Computed values

Task: estimate the r²SCAN result for an interstitial B atom in 3C-gallium phosphide.
Answer: dNN(B–P) at q = +3 1.93 Å, dNN(B–P) at q = +1 1.86 Å, dNN(B–P) at q = 0 1.76 Å and dNN(B–P) at q = -1 1.90 Å

Task: estimate the DD-RSH-CAM result for an interstitial B atom in GaAl₃P₄ (#215) (atomically ordered alloy).
Answer: dNN(B–P) at q = +3 1.97 Å, dNN(B–P) at q = +1 1.89 Å, dNN(B–P) at q = 0 1.90 Å and dNN(B–P) at q = -1 1.84 Å